First-principles data

TiSnS₄ (titanium tin sulfide) (Cmmm) by r²SCAN => density of states within about 0.2 eV of the Fermi level 0.077 states/eV per atom
Ta₂NbC₃ (tantalum niobium carbide) (P-6m2), same cell size and shape as Ta₂NbN₃ by r2SCAN+rVV10 => density of states within about 0.2 eV of the Fermi level 0.709 states/eV per atom
AgIn (C2/m) by r2SCAN+SOC => density of states within about 0.2 eV of the Fermi level 0.295 states/eV per atom, mean Fermi velocity 12.42 10⁵ m/s
CoNi₃Si₄ (cobalt nickel silicide) (R3), same cell size and shape as PtNi₃Si₄ by GGA-PBE => density of states within about 0.2 eV of the Fermi level 0.447 states/eV per atom
WBiI (P-6m2), at 1 GPa by rev-vdW-DF2 => density of states within about 0.2 eV of the Fermi level 0.943 states/eV per atom
B2 RuZr, same cell size and shape as CuZr by GGA-PBE => density of states within about 0.2 eV of the Fermi level 0.305 states/eV per atom, mean Fermi velocity 5.960 10⁵ m/s
Fe-Co-Pt compound Fe₆CoPt (P4/mmm), under uniaxial strain of -2% in the [110] direction by GGA-PBE => density of states within about 0.2 eV of the Fermi level 0.617 states/eV per atom, spin polarisation near the Fermi level -45.64 %, largest spin moment on one atom 2.744 μB, energy relative to the unstrained cell 2.265 meV/atom, uniaxial stress, positive in tension -2.902 GPa
V2O5 (Cmmm), on the lattice of Ta2O5 by GGA-PBE => density of states within about 0.2 eV of the Fermi level 0.361 states/eV per atom
Mn-Fe-Pt compound MnFe₂Pt (P3m1) by GGA-PBE (remark: doubtful) => density of states within about 0.2 eV of the Fermi level 1.612 states/eV per atom, mean Fermi velocity 1.895 10⁵ m/s, spin polarisation near the Fermi level -8.93 %, largest spin moment on one atom 2.777 μB
ordered Ta₀.₅Nb₀.₅C (P4/mmm) by GGA-PBE => density of states within about 0.2 eV of the Fermi level 0.341 states/eV per atom
Ti₂ScAlO₆ (titanium scandium aluminum oxide) (P4/mmm) by GGA-PBEsol => density of states within about 0.2 eV of the Fermi level 0.701 states/eV per atom, spin polarisation near the Fermi level 99.99 %, largest spin moment on one atom 0.962 μB
Pd-Fe compound PdFe₂ (Immm) by vdW-DF2 (remark: doubtful: it relaxed to a cell whose proportions differ from the given one's by over 8%) => density of states within about 0.2 eV of the Fermi level 1.048 states/eV per atom, mean Fermi velocity 2.982 10⁵ m/s, spin polarisation near the Fermi level -74.76 %, largest spin moment on one atom 2.905 μB
CoPdTe₄ (cobalt palladium telluride) (P2/m), (001) in-plane biaxial strain of -1.6% by r²SCAN => density of states within about 0.2 eV of the Fermi level 0.337 states/eV per atom
cubic Laves phase LaNi₂, (110) in-plane biaxial strain of +0.5% by GGA-PBE => density of states within about 0.2 eV of the Fermi level 0.601 states/eV per atom, energy relative to the unstrained cell 0.300 meV/atom, mean in-plane stress, positive in tension 0.662 GPa
BiRuO₃ (bismuth ruthenium oxide) (P4mm) by DFT-LDA => density of states within about 0.2 eV of the Fermi level 0.525 states/eV per atom
ordered Sn₀.₁₂₅Ge₀.₂₅Si₀.₆₂₅ (P3m1), +1.6% biaxial (0001) strain at constant perpendicular cell length by r²SCAN => density of states within about 0.2 eV of the Fermi level 0.079 states/eV per atom, energy relative to the unstrained cell 6.631 meV/atom, mean in-plane stress, positive in tension 2.982 GPa